DFT results

| formula | space group | system | functional | density of electronic states g(E) within roughly 0.4 eV on either side of the Fermi level [states/eV per atom] |
|---|---|---|---|---|
| niobium zinc silicide Nb4ZnSi | P4/mcc | - | r2SCAN+D3(BJ) | 0.658 |
| Co3Si | P63/mmc | Mg substituting for Co, 1 in 18 | MS-B86bl | 0.940 |
| Ta3W | R-3m | neutral W-on-Ta antisite, 32-atom cell | HSE12 | 0.781 |
| intermetallic TiNbMo2 | P4/mmm | Pb(Mo) center, 1 out of 16 | DFT-LDA | 1.064 |